Computed values

monoclinic GaLa2N3 (#15) by r²SCAN → formation energy per atom -1.3 eV atom⁻¹